First-principles data

CoNiO2 in P2/m was studied in AM05 (remark: doubtful), where its electronic density of states near the Fermi level (within about 0.4 eV) equals 1.028 states/eV per atom. Within r2SCAN, TiNbAlC in P-3m1 (-1.5% uniaxial strain along [0001]) is found to have an electronic density of states near the Fermi level (within about 0.4 eV) of 0.340 states/eV per atom, a strain energy per atom of 2.645 meV per atom and a σ (uniaxial, tension positive) of -3.885 GPa. Within PBEsol, CrTiNbN3 in P-3m1 (+2.4% uniaxial strain along [0001]) is found to have an electronic density of states near the Fermi level (within about 0.4 eV) of 0.492 states/eV per atom, a near-E_F spin polarization of 8.65 %, a largest single-site spin moment (m_max) of 2.207 μ_B and a σ (uniaxial, tension positive) of 6.349 GPa. delta-MoN in P63mc was studied in PBE, where its electronic density of states near the Fermi level (within about 0.4 eV) equals 0.399 states/eV per atom. molybdenum(IV) telluride in P2_1/m (+1.5% biaxial strain in the (001) plane) was studied in LDA, where its electronic density of states near the Fermi level (within about 0.4 eV) equals 0.390 states/eV per atom. Within PBE, RuCoNi2Si8 in P2/m is found to have an electronic density of states near the Fermi level (within about 0.4 eV) of 0.294 states/eV per atom. Ba2FeTeO6 in P4/mmm (P4/mmm order with 67% unlike pairs) was studied in BLYP+U, where its electronic density of states near the Fermi level (within about 0.4 eV) equals 0.083 states/eV per atom, its near-E_F spin polarization equals 6.71 % and its largest single-site spin moment (m_max) equals 4.101 μ_B. Within optB88-vdW, ordered WReSe3.5Te0.5 in Pm is found to have an electronic density of states near the Fermi level (within about 0.4 eV) of 0.393 states/eV per atom. Within LDA (VWN), Ru4Pt2NiAl7 in P4mm (at 6 GPa) is found to have an electronic density of states near the Fermi level (within about 0.4 eV) of 0.433 states/eV per atom. C14 Laves phase NbFe2 in P6_3/mmc (+1% biaxial strain in the (0001) plane) was studied in WC, where its electronic density of states near the Fermi level (within about 0.4 eV) equals 1.402 states/eV per atom, its near-E_F spin polarization equals -5.41 % and its largest single-site spin moment (m_max) equals 1.355 μ_B. Nb4Co7Ge6 in Im-3m was studied in LAK, where its electronic density of states near the Fermi level (within about 0.4 eV) equals 0.363 states/eV per atom, its near-E_F spin polarization equals -16.55 % and its largest single-site spin moment (m_max) equals 1.449 μ_B. Within r2SCAN+D3(BJ), W2TiMoSe8 in Pmm2 is found to have an electronic density of states near the Fermi level (within about 0.4 eV) of 0.244 states/eV per atom. Within WC, Be12Pt in I4/mmm is found to have an electronic density of states near the Fermi level (within about 0.4 eV) of 0.149 states/eV per atom. Within PBE, ordered CuS0.5Se0.5 in P3m1 (+1.5% uniaxial strain along [0001]) is found to have an electronic density of states near the Fermi level (within about 0.4 eV) of 0.351 states/eV per atom, a strain energy per atom of 1.458 meV per atom and a σ (uniaxial, tension positive) of 1.775 GPa. Within PBEsol, TaZrN2 in P-6 (on the lattice of TaRuN2) (remark: doubtful) is found to have an electronic density of states near the Fermi level (within about 0.4 eV) of 0.405 states/eV per atom. Within SCAN, CsMoF3 in Pm-3m (on the lattice of CsMnF3) (remark: doubtful) is found to have an electronic density of states near the Fermi level (within about 0.4 eV) of 0.756 states/eV per atom.